According to r2SCAN+rVV10, the reaction O-H* + ZnEt2 → O-ZnEt* + C2H6 (ZnEt2 = diethylzinc) at a full inhibitor layer of (dimethylamino)trimethylsilane (bound by SiMe3(NMe2) + H* → SiC3H9* + C2H7N; 2.7 per nm²), less one molecule per cell, on OH-terminated amorphous Al2O3 (7.2 OH nm⁻²) (1.11 nm² surface unit cell) (remark: one patch of a glass that a learned potential made; the slab has a lower form) has a net Bader charge of the reacting O atom at the TS of -1.57 e, a net Bader charge of the reacting H atom at the TS of 0.45 e, a net Bader charge of the reacting Zn atom at the TS of 0.96 e and a net Bader charge of the reacting C atom at the TS of -0.40 e.

According to r2SCAN+rVV10, the reaction O-[C3H9Si]* + GaCl3 → O-GaCl2* + [C3H9Si]Cl at a full inhibitor layer of (dimethylamino)trimethylsilane (bound by SiMe3(NMe2) + H* → SiC3H9* + C2H7N; 2.5 per nm²), less one molecule per cell, on OH-terminated amorphous HfO2 (6.7 OH nm⁻²) (1.19 nm² surface unit cell) (remark: one patch of a glass that a learned potential made) has a net Bader charge of the reacting O atom at the TS of -1.39 e, a net Bader charge of the reacting Si atom at the TS of 2.90 e, a net Bader charge of the reacting Ga atom at the TS of 1.73 e and a net Bader charge of the reacting Cl atom at the TS of -0.65 e.

According to r2SCAN+rVV10, the reaction O-H* + MoCl5 → O-MoCl4* + HCl at a full inhibitor layer of (dimethylamino)dimethyl(3,3,3-trifluoropropyl)silane (bound by SiMe2(C2H4CF3)(NMe2) + H* → SiC5H10F3* + C2H7N; 2.1 per nm²), less one molecule per cell, on amorphous SiO2 with 4.1 OH per nm² (1.45 nm² cell) (remark: one patch of a glass that a learned potential made; the slab has a lower form) has a net Bader charge of the reacting O atom at the TS of -1.38 e, a net Bader charge of the reacting H atom at the TS of 0.51 e, a net Bader charge of the reacting Mo atom at the TS of 2.19 e and a net Bader charge of the reacting Cl atom at the TS of -0.48 e.